Relaxed structures from a DFT study of Si2Cl6 adsorbed on Ni/Si-terminated NiSi(111) precovered with 1.9 dmap per nm²

They can include metastable forms and reference structures, such as a clean host or a free molecule. Learned potentials proposed many of the starting structures, and made any amorphous part.

A slab (C15Cl6H36N3Ni56O3Si66), relaxed in rev-vdW-DF2 with the first 68 atoms held:
185
Lattice="12.7812 0 0 -2.3901 12.0786 0 0 0 30" pbc="T T F"
Si 12.391 1.375 6
Si 5.402 4.395 6
Si 11.195 7.415 6
Si 4.207 10.434 6
Ni 7.761 0.351 6.214
Ni 0.773 3.371 6.214
Ni 6.566 6.391 6.214
Ni -0.422 9.41 6.214
Si 2.795 2.331 6.349
Si 8.588 5.351 6.349
Si 1.6 8.37 6.349
Si 7.393 11.39 6.349
Si 8.068 2.721 6.425
Si 1.08 5.741 6.425
Si 6.873 8.76 6.425
Si -0.115 11.78 6.425
Ni 10.09 1.681 6.56
Ni 3.102 4.701 6.56
Ni 8.895 7.721 6.56
Ni 1.907 10.74 6.56
Si 5.46 0.657 6.774
Si 11.253 3.677 6.774
Si 4.265 6.697 6.774
Si 10.058 9.716 6.774
Ni 4.741 2.824 7.511
Ni 10.534 5.844 7.511
Ni 3.546 8.863 7.511
Ni 9.339 11.883 7.511
Ni 1.213 1.257 7.78
Ni 7.007 4.277 7.78
Ni 0.018 7.296 7.78
Ni 5.811 10.316 7.78
Si 7.483 0.404 8.517
Si 0.494 3.424 8.517
Si 6.288 6.443 8.517
Si -0.701 9.463 8.517
Ni 8.646 2.4 8.731
Ni 1.658 5.42 8.731
Ni 7.451 8.439 8.731
Ni 0.463 11.459 8.731
Si 10.668 1.36 8.866
Si 3.16 1.75 8.942
Si 3.68 4.379 8.866
Si 8.953 4.77 8.942
Si 9.473 7.399 8.866
Si 1.965 7.789 8.942
Si 2.485 10.419 8.866
Si 7.758 10.809 8.942
Ni 5.182 0.71 9.077
Ni 10.975 3.73 9.077
Ni 3.987 6.749 9.077
Ni 9.78 9.769 9.077
Si 6.345 2.706 9.291
Si -0.643 5.725 9.291
Si 5.15 8.745 9.291
Si -1.838 11.765 9.291
Ni -0.167 1.853 10.028
Ni 5.627 4.873 10.028
Ni -1.362 7.892 10.028
Ni 4.432 10.912 10.028
Ni 9.087 0.286 10.296
Ni 2.099 3.305 10.296
Ni 7.892 6.325 10.296
Ni 0.903 9.345 10.296
Si 8.368 2.453 11.033
Si 1.38 5.472 11.033
Si 7.173 8.492 11.033
Si 0.185 11.512 11.033
Ni 3.73 1.451 11.24
Ni 8.337 10.477 11.199
Ni 9.522 4.468 11.252
Ni 2.541 7.49 11.253
Si 5.751 0.392 11.413
Si 11.534 3.383 11.427
Si 4.576 6.419 11.422
Si 9.834 6.835 11.444
Si 10.366 9.435 11.426
Si 2.841 9.867 11.43
Si 11.016 0.776 11.483
Si 4.034 3.819 11.483
Ni -0.938 5.74 11.545
Ni -2.132 11.788 11.543
Ni 6.043 2.748 11.558
Ni 4.871 8.791 11.576
Si 1.444 1.711 11.746
Si 7.23 4.738 11.765
Si 0.243 7.755 11.758
Si 6.052 10.794 11.782
Ni 6.531 6.952 12.596
Ni 7.623 0.896 12.698
Ni 0.625 3.944 12.72
Ni -0.557 9.999 12.76
Ni 9.932 2.31 12.877
Ni 2.953 5.374 12.868
Ni 8.772 8.368 12.872
Ni 1.784 11.421 12.853
Si 3.396 1.396 13.614
Si 9.198 4.365 13.621
Ni 10.38 6.467 13.649
Si 2.188 7.427 13.621
Ni 3.353 9.483 13.618
Si 8.016 10.429 13.567
Ni 11.529 0.43 13.699
Ni 4.551 3.491 13.728
Si -0.339 5.624 13.835
Ni 1.063 1.74 13.921
Si 6.615 2.552 13.864
Ni -0.101 7.8 13.949
Si 5.286 8.409 13.94
Si -1.589 11.654 13.851
Ni 6.864 4.751 13.961
Si 4.915 5.899 13.978
Ni 5.675 10.652 13.963
Si 11.79 2.722 14.119
Si 10.649 8.782 14.08
Si 3.675 11.75 14.132
Si 9.317 0.488 14.314
Si 2.334 3.609 14.254
Si 8.211 6.581 14.253
Si 1.217 9.677 14.254
O 5.646 0.162 15.71
O 11.559 3.211 15.74
O 10.456 9.358 15.686
H 8.402 9.223 15.811
H 2.394 6.052 16.101
H 0.807 12.043 16.2
H 0.371 2.028 16.321
N 2.143 3.965 16.341
H 3.306 9.441 16.261
H 0.296 4.984 16.401
H 3.903 5.142 16.392
N 8.233 6.737 16.375
N 1.274 9.991 16.359
H -0.599 10.953 16.425
H 7.657 4.701 16.542
H 9.423 4.98 16.515
H 6.136 6.556 16.528
H 6.728 8.238 16.507
C 9.297 9.066 16.453
H 3.875 2.785 16.64
H 10.279 7.141 16.55
H -0.314 8.603 16.572
C -0.209 2.903 16.692
C 2.844 5.229 16.673
H 1.33 7.908 16.743
C 0.436 11.157 16.729
H 2.332 1.907 16.811
H 5.342 10.743 16.787
C 0.744 4.098 16.881
C 8.463 5.36 16.895
C 6.93 7.227 16.886
C 9.339 7.593 16.902
C 2.683 10.117 16.874
C 3.311 11.514 16.926
C 2.847 2.85 17.028
C 0.692 8.77 16.978
H 9.218 11.075 17.221
H 7.607 0.291 17.484
C 4.74 11.379 17.456
H 5.126 0.047 17.649
C 9.232 10.048 17.614
H 11.185 1.691 17.81
H 2.753 5.421 17.756
H 0.472 11.314 17.823
H 2.677 9.743 17.914
C 11.881 2.521 17.995
H 0.862 4.315 17.96
H 8.478 5.392 17.999
H 6.952 7.237 17.988
H 9.303 7.519 18.006
H 2.855 3.037 18.116
H 0.643 8.909 18.073
H 8.32 9.887 18.211
H 10.108 9.929 18.274
H 11.304 3.374 18.389
H 4.746 10.951 18.472
H -0.166 2.212 18.757
Cl 5.59 4.518 19.132
Cl 4.209 7.591 19.151
Si 4.731 5.968 20.299
Cl 7.913 7.485 20.941
Cl 3.041 5.207 21.185
Si 6.284 6.678 21.901
Cl 6.881 5.084 23.039
Cl 5.425 8.102 23.098

A slab (C15Cl6H36N3Ni56O3Si66), relaxed in rev-vdW-DF2 with the first 68 atoms held:
185
Lattice="12.7812 0 0 -2.3901 12.0786 0 0 0 30" pbc="T T F"
Si 12.391 1.375 6
Si 5.402 4.395 6
Si 11.195 7.415 6
Si 4.207 10.434 6
Ni 7.761 0.351 6.214
Ni 0.773 3.371 6.214
Ni 6.566 6.391 6.214
Ni -0.422 9.41 6.214
Si 2.795 2.331 6.349
Si 8.588 5.351 6.349
Si 1.6 8.37 6.349
Si 7.393 11.39 6.349
Si 8.068 2.721 6.425
Si 1.08 5.741 6.425
Si 6.873 8.76 6.425
Si -0.115 11.78 6.425
Ni 10.09 1.681 6.56
Ni 3.102 4.701 6.56
Ni 8.895 7.721 6.56
Ni 1.907 10.74 6.56
Si 5.46 0.657 6.774
Si 11.253 3.677 6.774
Si 4.265 6.697 6.774
Si 10.058 9.716 6.774
Ni 4.741 2.824 7.511
Ni 10.534 5.844 7.511
Ni 3.546 8.863 7.511
Ni 9.339 11.883 7.511
Ni 1.213 1.257 7.78
Ni 7.007 4.277 7.78
Ni 0.018 7.296 7.78
Ni 5.811 10.316 7.78
Si 7.483 0.404 8.517
Si 0.494 3.424 8.517
Si 6.288 6.443 8.517
Si -0.701 9.463 8.517
Ni 8.646 2.4 8.731
Ni 1.658 5.42 8.731
Ni 7.451 8.439 8.731
Ni 0.463 11.459 8.731
Si 10.668 1.36 8.866
Si 3.16 1.75 8.942
Si 3.68 4.379 8.866
Si 8.953 4.77 8.942
Si 9.473 7.399 8.866
Si 1.965 7.789 8.942
Si 2.485 10.419 8.866
Si 7.758 10.809 8.942
Ni 5.182 0.71 9.077
Ni 10.975 3.73 9.077
Ni 3.987 6.749 9.077
Ni 9.78 9.769 9.077
Si 6.345 2.706 9.291
Si -0.643 5.725 9.291
Si 5.15 8.745 9.291
Si -1.838 11.765 9.291
Ni -0.167 1.853 10.028
Ni 5.627 4.873 10.028
Ni -1.362 7.892 10.028
Ni 4.432 10.912 10.028
Ni 9.087 0.286 10.296
Ni 2.099 3.305 10.296
Ni 7.892 6.325 10.296
Ni 0.903 9.345 10.296
Si 8.368 2.453 11.033
Si 1.38 5.472 11.033
Si 7.173 8.492 11.033
Si 0.185 11.512 11.033
Ni 3.73 1.45 11.246
Ni 8.338 10.477 11.194
Ni 9.521 4.467 11.253
Ni 2.539 7.493 11.257
Si 5.752 0.394 11.414
Si 11.534 3.382 11.429
Si 4.573 6.418 11.421
Si 9.833 6.835 11.444
Si 10.366 9.436 11.424
Si 2.838 9.873 11.426
Si 11.016 0.775 11.487
Si 4.034 3.817 11.486
Ni -0.941 5.74 11.543
Ni -2.132 11.789 11.545
Ni 6.045 2.747 11.564
Ni 4.87 8.791 11.569
Si 1.443 1.713 11.752
Si 7.232 4.738 11.768
Si 0.24 7.756 11.757
Si 6.053 10.793 11.773
Ni 6.532 6.948 12.586
Ni 7.624 0.893 12.7
Ni 0.624 3.945 12.719
Ni -0.561 10.002 12.76
Ni 9.933 2.312 12.879
Ni 2.951 5.373 12.867
Ni 8.768 8.37 12.865
Ni 1.787 11.424 12.866
Si 3.401 1.4 13.625
Si 9.195 4.368 13.628
Si 2.173 7.418 13.622
Ni 3.347 9.47 13.602
Si 8.019 10.437 13.557
Ni 11.533 0.436 13.704
Ni 4.547 3.493 13.734
Ni 10.371 6.469 13.654
Si -0.349 5.623 13.831
Ni 1.066 1.748 13.93
Si 6.605 2.542 13.874
Ni -0.115 7.798 13.945
Si 5.283 8.401 13.922
Ni 5.68 10.643 13.947
Si -1.581 11.662 13.855
Ni 6.867 4.747 13.965
Si 4.917 5.896 13.974
Si 11.791 2.728 14.125
Si 10.638 8.785 14.077
Si 3.68 11.732 14.144
Si 9.317 0.491 14.319
Si 2.329 3.619 14.263
Si 8.201 6.595 14.254
Si 1.21 9.669 14.25
O 11.554 3.245 15.736
O 10.433 9.386 15.672
O 5.718 0.043 15.768
H 8.376 9.277 15.791
H 2.429 6.076 16.131
H 3.255 9.258 16.188
H 0.986 12.042 16.244
N 2.137 3.99 16.348
N 1.275 9.951 16.35
H 0.346 2.063 16.368
H 0.298 5.029 16.393
H 3.921 5.127 16.381
N 8.202 6.796 16.386
C 9.267 9.127 16.44
H -0.511 11.068 16.428
H 7.647 4.761 16.542
H 9.409 5.052 16.544
H 6.104 6.598 16.491
H 6.687 8.284 16.516
H 3.841 2.778 16.645
H 10.241 7.206 16.612
H -0.425 8.705 16.583
H 5.378 10.419 16.558
C -0.227 2.954 16.707
C 2.87 5.236 16.686
H 1.153 7.864 16.703
C 0.536 11.177 16.745
H 2.287 1.926 16.825
C 2.698 9.954 16.839
C 0.737 4.144 16.883
C 8.441 5.425 16.909
C 6.885 7.267 16.88
C 9.291 7.666 16.924
C 3.427 11.3 16.925
C 2.817 2.863 17.035
C 0.602 8.775 16.965
H 9.211 11.156 17.152
C 4.874 11.02 17.334
H 5.433 11.96 17.433
Cl 6.501 2.478 17.611
C 9.212 10.14 17.574
H 2.948 11.893 17.728
H 11.133 1.793 17.84
H 2.812 5.415 17.774
H 0.578 11.3 17.842
H 2.692 9.542 17.865
C 11.841 2.616 18.012
H 0.856 4.37 17.96
H 8.44 5.458 18.013
H 6.878 7.253 17.985
H 9.223 7.616 18.029
H 2.833 3.055 18.121
H 0.592 8.903 18.063
H 8.296 10.007 18.172
H 10.084 10.03 18.24
H 4.909 10.479 18.294
H 11.273 3.488 18.376
H -0.221 2.315 18.791
Si 6.466 3.075 19.556
Cl 5.417 4.841 19.721
Cl 3.539 1.064 20.229
Cl 8.374 3.359 20.261
Si 5.425 1.489 20.933
Cl 4.133 11.836 20.953
Cl 5.272 2.218 22.843

A slab (C15Cl6H36N3Ni56O3Si66), relaxed in rev-vdW-DF2 with the first 68 atoms held:
185
Lattice="12.7812 0 0 -2.3901 12.0786 0 0 0 30" pbc="T T F"
Si 12.391 1.375 6
Si 5.402 4.395 6
Si 11.195 7.415 6
Si 4.207 10.434 6
Ni 7.761 0.351 6.214
Ni 0.773 3.371 6.214
Ni 6.566 6.391 6.214
Ni -0.422 9.41 6.214
Si 2.795 2.331 6.349
Si 8.588 5.351 6.349
Si 1.6 8.37 6.349
Si 7.393 11.39 6.349
Si 8.068 2.721 6.425
Si 1.08 5.741 6.425
Si 6.873 8.76 6.425
Si -0.115 11.78 6.425
Ni 10.09 1.681 6.56
Ni 3.102 4.701 6.56
Ni 8.895 7.721 6.56
Ni 1.907 10.74 6.56
Si 5.46 0.657 6.774
Si 11.253 3.677 6.774
Si 4.265 6.697 6.774
Si 10.058 9.716 6.774
Ni 4.741 2.824 7.511
Ni 10.534 5.844 7.511
Ni 3.546 8.863 7.511
Ni 9.339 11.883 7.511
Ni 1.213 1.257 7.78
Ni 7.007 4.277 7.78
Ni 0.018 7.296 7.78
Ni 5.811 10.316 7.78
Si 7.483 0.404 8.517
Si 0.494 3.424 8.517
Si 6.288 6.443 8.517
Si -0.701 9.463 8.517
Ni 8.646 2.4 8.731
Ni 1.658 5.42 8.731
Ni 7.451 8.439 8.731
Ni 0.463 11.459 8.731
Si 10.668 1.36 8.866
Si 3.16 1.75 8.942
Si 3.68 4.379 8.866
Si 8.953 4.77 8.942
Si 9.473 7.399 8.866
Si 1.965 7.789 8.942
Si 2.485 10.419 8.866
Si 7.758 10.809 8.942
Ni 5.182 0.71 9.077
Ni 10.975 3.73 9.077
Ni 3.987 6.749 9.077
Ni 9.78 9.769 9.077
Si 6.345 2.706 9.291
Si -0.643 5.725 9.291
Si 5.15 8.745 9.291
Si -1.838 11.765 9.291
Ni -0.167 1.853 10.028
Ni 5.627 4.873 10.028
Ni -1.362 7.892 10.028
Ni 4.432 10.912 10.028
Ni 9.087 0.286 10.296
Ni 2.099 3.305 10.296
Ni 7.892 6.325 10.296
Ni 0.903 9.345 10.296
Si 8.368 2.453 11.033
Si 1.38 5.472 11.033
Si 7.173 8.492 11.033
Si 0.185 11.512 11.033
Ni 3.731 1.45 11.24
Ni 8.337 10.477 11.198
Ni 9.522 4.467 11.25
Ni 2.54 7.491 11.256
Si 5.752 0.391 11.413
Si 11.534 3.382 11.427
Si 4.575 6.42 11.421
Si 9.834 6.835 11.444
Si 10.366 9.436 11.426
Si 2.841 9.867 11.43
Si 11.016 0.775 11.485
Si 4.034 3.819 11.482
Ni -0.939 5.739 11.544
Ni -2.132 11.789 11.545
Ni 6.044 2.747 11.559
Ni 4.872 8.791 11.576
Si 1.444 1.711 11.744
Si 7.231 4.738 11.763
Si 0.242 7.756 11.76
Si 6.052 10.794 11.782
Ni 6.531 6.952 12.596
Ni 7.624 0.896 12.698
Ni 0.626 3.944 12.718
Ni -0.559 9.999 12.764
Ni 9.932 2.311 12.878
Ni 2.952 5.373 12.869
Ni 8.772 8.369 12.872
Ni 1.784 11.419 12.852
Si 3.394 1.393 13.61
Si 9.197 4.366 13.618
Ni 10.381 6.467 13.648
Si 2.187 7.424 13.628
Ni 3.355 9.482 13.617
Si 8.017 10.433 13.566
Ni 11.528 0.435 13.704
Ni 4.552 3.488 13.723
Si -0.336 5.626 13.831
Ni 1.059 1.738 13.917
Si 6.616 2.551 13.866
Si 5.29 8.411 13.94
Si -1.593 11.652 13.856
Ni 6.863 4.75 13.958
Si 4.914 5.899 13.973
Ni -0.104 7.801 13.951
Ni 5.675 10.655 13.964
Si 11.792 2.728 14.118
Si 10.645 8.782 14.087
Si 3.673 11.749 14.134
Si 9.316 0.491 14.317
Si 2.336 3.604 14.25
Si 8.212 6.58 14.252
Si 1.22 9.673 14.254
O 5.636 0.163 15.71
O 11.562 3.244 15.732
O 10.442 9.35 15.694
H 8.386 9.211 15.805
H 2.503 6.004 16.169
H 0.795 12.02 16.206
N 2.163 3.92 16.332
H 3.32 9.446 16.259
H 0.329 2.028 16.357
H 0.346 4.996 16.393
H 3.973 5.015 16.391
N 8.231 6.723 16.374
N 1.282 9.975 16.361
H -0.601 10.917 16.432
H 7.691 4.677 16.518
H 9.451 4.986 16.507
H 6.135 6.511 16.498
H 6.704 8.201 16.524
C 9.277 9.062 16.454
H 3.845 2.665 16.606
H 10.27 7.146 16.585
H -0.293 8.57 16.568
H 2.27 1.84 16.72
C -0.222 2.931 16.699
C 2.926 5.14 16.701
H 1.357 7.89 16.732
C 0.433 11.131 16.735
H 5.346 10.774 16.798
C 0.769 4.099 16.875
C 8.482 5.347 16.884
C 6.915 7.184 16.881
C 9.319 7.593 16.916
C 2.691 10.113 16.875
C 3.304 11.518 16.928
C 2.816 2.753 16.984
C 0.713 8.745 16.974
H 9.185 11.077 17.206
H 7.584 0.32 17.497
C 4.732 11.401 17.465
H 5.109 0.046 17.648
C 9.202 10.053 17.607
H 11.121 1.796 17.835
H 2.869 5.293 17.792
H 0.47 11.289 17.829
H 2.691 9.738 17.914
C 11.845 2.605 18.006
H 0.897 4.316 17.953
H 8.487 5.369 17.988
H 6.926 7.168 17.984
H 9.263 7.526 18.02
H 2.815 2.896 18.077
H 0.665 8.878 18.07
H 8.287 9.892 18.2
H 10.074 9.943 18.273
H 11.297 3.488 18.375
H 4.738 10.971 18.48
H -0.219 2.289 18.781
Cl 5.838 3.767 18.871
Cl 4.208 7.601 19.287
Si 5.083 4.385 20.672
Cl 3.112 3.816 20.831
Si 5.187 6.721 20.866
Cl 7.149 7.334 20.878
Cl 6.157 3.54 22.199
Cl 4.289 7.287 22.619

A slab (C15Cl6H36N3Ni56O3Si66), relaxed in rev-vdW-DF2 with the first 68 atoms held:
185
Lattice="12.7812 0 0 -2.3901 12.0786 0 0 0 30" pbc="T T F"
Si 12.391 1.375 6
Si 5.402 4.395 6
Si 11.195 7.415 6
Si 4.207 10.434 6
Ni 7.761 0.351 6.214
Ni 0.773 3.371 6.214
Ni 6.566 6.391 6.214
Ni -0.422 9.41 6.214
Si 2.795 2.331 6.349
Si 8.588 5.351 6.349
Si 1.6 8.37 6.349
Si 7.393 11.39 6.349
Si 8.068 2.721 6.425
Si 1.08 5.741 6.425
Si 6.873 8.76 6.425
Si -0.115 11.78 6.425
Ni 10.09 1.681 6.56
Ni 3.102 4.701 6.56
Ni 8.895 7.721 6.56
Ni 1.907 10.74 6.56
Si 5.46 0.657 6.774
Si 11.253 3.677 6.774
Si 4.265 6.697 6.774
Si 10.058 9.716 6.774
Ni 4.741 2.824 7.511
Ni 10.534 5.844 7.511
Ni 3.546 8.863 7.511
Ni 9.339 11.883 7.511
Ni 1.213 1.257 7.78
Ni 7.007 4.277 7.78
Ni 0.018 7.296 7.78
Ni 5.811 10.316 7.78
Si 7.483 0.404 8.517
Si 0.494 3.424 8.517
Si 6.288 6.443 8.517
Si -0.701 9.463 8.517
Ni 8.646 2.4 8.731
Ni 1.658 5.42 8.731
Ni 7.451 8.439 8.731
Ni 0.463 11.459 8.731
Si 10.668 1.36 8.866
Si 3.16 1.75 8.942
Si 3.68 4.379 8.866
Si 8.953 4.77 8.942
Si 9.473 7.399 8.866
Si 1.965 7.789 8.942
Si 2.485 10.419 8.866
Si 7.758 10.809 8.942
Ni 5.182 0.71 9.077
Ni 10.975 3.73 9.077
Ni 3.987 6.749 9.077
Ni 9.78 9.769 9.077
Si 6.345 2.706 9.291
Si -0.643 5.725 9.291
Si 5.15 8.745 9.291
Si -1.838 11.765 9.291
Ni -0.167 1.853 10.028
Ni 5.627 4.873 10.028
Ni -1.362 7.892 10.028
Ni 4.432 10.912 10.028
Ni 9.087 0.286 10.296
Ni 2.099 3.305 10.296
Ni 7.892 6.325 10.296
Ni 0.903 9.345 10.296
Si 8.368 2.453 11.033
Si 1.38 5.472 11.033
Si 7.173 8.492 11.033
Si 0.185 11.512 11.033
Ni 3.73 1.45 11.245
Ni 8.338 10.477 11.194
Ni 9.521 4.467 11.253
Ni 2.54 7.493 11.259
Si 5.752 0.393 11.414
Si 11.534 3.382 11.428
Si 4.573 6.417 11.421
Si 9.833 6.835 11.446
Si 10.366 9.436 11.424
Si 2.839 9.871 11.425
Si 11.015 0.776 11.486
Si 4.034 3.817 11.484
Ni -0.941 5.74 11.545
Ni -2.132 11.789 11.544
Ni 6.045 2.747 11.562
Ni 4.87 8.79 11.569
Si 1.443 1.712 11.75
Si 7.232 4.738 11.768
Si 0.24 7.756 11.758
Si 6.054 10.793 11.773
Ni 6.532 6.948 12.587
Ni 7.625 0.892 12.7
Ni 0.625 3.944 12.722
Ni -0.561 10.001 12.76
Ni 9.931 2.312 12.879
Ni 2.952 5.371 12.869
Ni 8.769 8.372 12.865
Ni 1.786 11.42 12.861
Si 3.402 1.396 13.622
Si 9.197 4.37 13.629
Si 2.171 7.415 13.626
Ni 3.345 9.466 13.601
Si 8.019 10.437 13.557
Ni 11.531 0.436 13.703
Ni 4.553 3.49 13.73
Ni 10.371 6.47 13.656
Si -0.349 5.622 13.834
Ni 1.065 1.745 13.926
Si 6.615 2.546 13.87
Ni -0.117 7.798 13.946
Si 5.282 8.399 13.923
Ni 5.681 10.64 13.948
Si -1.585 11.659 13.855
Ni 6.87 4.751 13.967
Si 4.918 5.895 13.974
Si 11.79 2.728 14.121
Si 10.638 8.787 14.081
Si 3.68 11.727 14.134
Si 1.209 9.668 14.25
Si 9.316 0.49 14.322
Si 2.338 3.612 14.261
Si 8.2 6.601 14.256
O 5.706 0.051 15.749
O 11.563 3.235 15.738
O 10.434 9.388 15.676
H 8.376 9.29 15.794
H 2.46 6.047 16.153
H 3.261 9.282 16.193
H 0.959 12.038 16.234
H 0.37 2.05 16.321
N 2.155 3.962 16.353
H 0.319 5.006 16.392
H 3.945 5.086 16.392
N 8.195 6.811 16.388
C 9.266 9.137 16.444
N 1.273 9.954 16.352
H -0.525 11.049 16.436
H 7.641 4.779 16.523
H 6.096 6.616 16.481
H 6.681 8.301 16.517
H 3.851 2.736 16.643
H 9.402 5.069 16.562
H 10.234 7.215 16.628
H -0.411 8.687 16.582
H 5.363 10.422 16.631
C -0.206 2.927 16.691
C 2.896 5.2 16.7
H 1.177 7.865 16.706
C 0.522 11.172 16.744
H 2.29 1.892 16.806
C 2.696 9.974 16.841
C 0.754 4.118 16.881
C 8.426 5.439 16.91
C 6.876 7.282 16.878
C 9.282 7.678 16.933
C 3.407 11.33 16.92
C 2.826 2.822 17.03
C 0.613 8.77 16.967
H 9.217 11.17 17.149
C 4.85 11.074 17.358
H 5.408 12.019 17.398
Cl 6.541 2.552 17.554
C 9.213 10.155 17.575
H 2.911 11.93 17.706
H 11.181 1.72 17.805
H 2.841 5.37 17.79
H 0.569 11.305 17.841
H 2.694 9.567 17.869
C 11.881 2.547 17.992
H 0.865 4.34 17.96
H 8.4 5.464 18.014
H 6.864 7.263 17.983
H 9.206 7.631 18.037
H 2.837 2.999 18.12
H 0.599 8.898 18.064
H 8.295 10.027 18.171
H 10.083 10.043 18.243
H 11.306 3.401 18.385
H 4.874 10.601 18.355
H -0.171 2.234 18.757
Si 6.155 2.825 19.534
Cl 5.397 4.715 19.847
Cl 9.088 0.878 20.241
Cl 4.758 1.45 20.174
Cl 9.312 4.2 20.588
Si 8.091 2.567 20.831
Cl 7.587 2.409 22.813
